DFT results

With r2SCAN+rVV10, we obtain for CoOs(NH3)6(SCN)6 in P-1, no. 2 a mean atomic spin moment of osmium including its induced spin density of 1 Bohr magnetons.
Calculations on AlTi2O5 in Cmcm with r2SCAN+U yield a mean atomic spin moment of titanium including its induced spin density of 0.50 Bohr magnetons.
With r2SCAN, we obtain for YScMg2 in P4/mmm, no. 123 a mean atomic spin moment of scandium including its induced spin density of 0.24 Bohr magnetons.
Calculations on KCr3(SO4)2(OH)6 in R-3m with r2SCAN+U yield a mean atomic spin moment of chromium including its induced spin density of 3 Bohr magnetons.
With r2SCAN, we obtain for DyNi4Au in F-43m, no. 216 a mean atomic spin moment of nickel including its induced spin density of 0.34 Bohr magnetons.
With r2SCAN, we obtain for NiCu in Pnma, no. 62 a mean atomic spin moment of nickel including its induced spin density of 0.51 Bohr magnetons.
With r2SCAN+U, we obtain for SrEuH2Br2 in P4mm, no. 99 a mean atomic spin moment of europium including its induced spin density of 6.99 Bohr magnetons.
With r2SCAN+rVV10, we obtain for TlCrP2Se7 in C2, no. 5 a mean atomic spin moment of chromium including its induced spin density of 3 Bohr magnetons.
With r2SCAN+U, we obtain for MgAl4VO8 in R3m a mean atomic spin moment of vanadium including its induced spin density of 3 Bohr magnetons.
Calculations on ZrFeCoP2 in I-4m2 with r2SCAN yield a mean atomic spin moment of iron including its induced spin density of 1.22 Bohr magnetons and a mean atomic spin moment of cobalt including its induced spin density of 0.43 Bohr magnetons.
With r2SCAN, we obtain for Zr6CoAl2 in P-62m a mean atomic spin moment of cobalt including its induced spin density of 0.07 Bohr magnetons.
With r2SCAN+U, we obtain for pyrochlore Lu2V2O7 a mean atomic spin moment of vanadium including its induced spin density of 1 Bohr magnetons.
With r2SCAN, we obtain for CsFeP2S7 in C2, no. 5 a mean atomic spin moment of iron including its induced spin density of 4.91 Bohr magnetons.
With r2SCAN, we obtain for Ba2FeInO6 in P4/mmm, no. 123 a mean atomic spin moment of iron including its induced spin density of 3.45 Bohr magnetons.
With r2SCAN+U, we obtain for Li2VOF4 in Cc, no. 9 a mean atomic spin moment of vanadium including its induced spin density of 1 Bohr magnetons.
Calculations on Ba2FeMoO6 in Immm with r2SCAN+U yield a mean atomic spin moment of iron including its induced spin density of 4 Bohr magnetons.
Calculations on Ca2RhIr3 in R-3m, no. 166 with r2SCAN yield a mean atomic spin moment of iridium including its induced spin density of 0.19 Bohr magnetons.
Calculations on MnTiTaO6 in P42nm, no. 102 with r2SCAN+U yield a mean atomic spin moment of manganese including its induced spin density of 4 Bohr magnetons.
With r2SCAN+U+rVV10, we obtain for CsMnGe2Br8 in P-1, no. 2 a mean atomic spin moment of manganese including its induced spin density of 4 Bohr magnetons.
Calculations on RuPt6Zn in P4/mmm, no. 123 with r2SCAN yield a mean atomic spin moment of ruthenium including its induced spin density of 2.03 Bohr magnetons.
Calculations on BiMnCr2O8 in Cmmm, no. 65 with r2SCAN yield a mean atomic spin moment of manganese including its induced spin density of 2.78 Bohr magnetons and a mean atomic spin moment of chromium including its induced spin density of 2.39 Bohr magnetons.
Calculations on CsMgZnF6 in Imma, no. 74 with r2SCAN yield a mean atomic spin moment of zinc including its induced spin density of 1 Bohr magnetons.
With r2SCAN, we obtain for TiNbCo2 in P4/mmm, no. 123 a mean atomic spin moment of cobalt including its induced spin density of 1.46 Bohr magnetons.
With r2SCAN, we obtain for Ba2LaRhO6 in Fm-3m, no. 225 a mean atomic spin moment of rhodium including its induced spin density of 1.99 Bohr magnetons.
Calculations on Fe2Ge3 in R-3c, no. 167 with r2SCAN yield a mean atomic spin moment of iron including its induced spin density of 1.4 Bohr magnetons.
Calculations on RbBaMnS4 in P21/m, no. 11 with r2SCAN+rVV10 yield a mean atomic spin moment of manganese including its induced spin density of 2 Bohr magnetons.
Calculations on CuCrO2 in R-3m with r2SCAN+U yield a mean atomic spin moment of chromium including its induced spin density of 3 Bohr magnetons.
Calculations on NaMnS2 in Pmn21, no. 31 with r2SCAN yield a mean atomic spin moment of manganese including its induced spin density of 3.88 Bohr magnetons.
With r2SCAN, we obtain for Cr2(CN2)3 in R-3c, no. 167 a mean atomic spin moment of chromium including its induced spin density of 3 Bohr magnetons.
With r2SCAN, we obtain for Ba2AgF6 in Cmce, no. 64 a mean atomic spin moment of silver including its induced spin density of 1 Bohr magnetons.
With r2SCAN+U+rVV10, we obtain for KCuFeCl5 in C2/c, no. 15 a mean atomic spin moment of copper including its induced spin density of 0.90 Bohr magnetons and a mean atomic spin moment of iron including its induced spin density of 4.1 Bohr magnetons.
Calculations on CaW2O2(PO4)2 in Fddd, no. 70 with r2SCAN+U yield a mean atomic spin moment of tungsten including its induced spin density of 2 Bohr magnetons.